Simulation summary

RPBE predicts that the NO adsorption complex on clean Ru(0001) (coverage 0.99 per nm², intact) has a d_min(N_ads-Ru_surf) of 2.06 Å.